Simulation summary

According to HSE06, Si on Hf's site next to interstitial Li in monoclinic HfO2 (P21/c) (charge 0, spin 1/2, about C1 symmetry, nucleus: O with 1 Si at 1.67 Å and 2 Hf at 2.14 to 2.15 Å, 1.67 Å from the atom with the most spin) (remark: this charge is never the stable one) has a ¹⁷O HFC principal value Aii (lowest in magnitude) of -19.2 MHz, a principal component of A(¹⁷O) with the second-largest magnitude of -19.7 MHz, a ¹⁷O HFC principal value Aii (greatest in magnitude) of -45.7 MHz and a core correction A1c to the ¹⁷O Fermi-contact hyperfine coupling of 6.53 MHz. According to HSE06, Ga on Zr's site in monoclinic ZrO2 (P21/c) (charge +1, spin 1, about C1 symmetry, nucleus: O with 3 Zr at 2.03 to 2.18 Å, 2.89 Å from the atom with the most spin) (remark: a lower, rearranged state exists) has a ¹⁷O HFC principal value Aii (lowest in magnitude) of 0.00 MHz, a principal component of A(¹⁷O) with the second-largest magnitude of 0.16 MHz, a ¹⁷O HFC principal value Aii (greatest in magnitude) of -7.09 MHz and a core correction A1c to the ¹⁷O Fermi-contact hyperfine coupling of 1.92 MHz.